First-principles data

Task: estimate the optB88-vdW result for Cu2HgO3 [C2/m, No. 12] (remark: doubtful: it includes the strain energy of another functional's geometry).
Answer: formation energy per atom -0.56 eV/atom

Task: estimate the PET-OMat-S (machine-learned potential) result for VCo2Pb [Fm-3m, No. 225].
Answer: formation energy per atom 0.29 eV/atom

Task: estimate the RPA@PBEsol result for Mn2FePtNi2 [P3m1, No. 156] (remark: doubtful: it includes the strain energy of another functional's geometry).
Answer: formation energy per atom -0.14 eV/atom

Task: estimate the PBEsol result for Mo3Co3Cu [R3m, No. 160].
Answer: formation energy per atom 0.28 eV/atom

Task: estimate the SCAN result for KPH [P1].
Answer: formation energy per atom -0.40 eV/atom

Q: What does RPA@r²SCAN give for La2Co2Ge [R-3m, No. 166]?
A: The formation energy per atom is -0.18 eV/atom.

Task: estimate the PBEsol result for In2GaBN4 [I-42m].
Answer: formation energy per atom -0.21 eV/atom

Q: What does r2SCAN give for Ca8InN4 [R-3m, No. 166]?
A: The formation energy per atom is -0.80 eV/atom.

Q: What does PET-OMat-S (machine-learned potential) give for ordered Hg0.5Zn0.5Se0.875Te0.125 [P3m1, No. 156]?
A: The formation energy per atom is -0.40 eV/atom.

Q: What does MACE-MPA-0 (machine-learned potential) give for IrSn [R-3m, No. 166]?
A: The formation energy per atom is 0.08 eV/atom.

Task: estimate the r²SCAN+rVV10 result for Ga4Se4TeS [C2/m].
Answer: formation energy per atom -0.48 eV/atom

Task: estimate the r²SCAN+rVV10 result for NiAg2Cu2Ir2 [P1, No. 1] (P1 order with 68% unlike pairs) (remark: doubtful: it includes the strain energy of another functional's geometry).
Answer: formation energy per atom 0.34 eV/atom